r²SCAN predicts that the (20-21) surface plane of NaSr3Mn4O12 (sodium strontium manganese oxide) (P-3m1, no. 164) has a surface energy of 0.96 J/m2.
r2SCAN+rVV10 gives AlTaCl8 (aluminum tantalum chloride) (C2/m, no. 12) a formation energy of -1.71 eV/atom.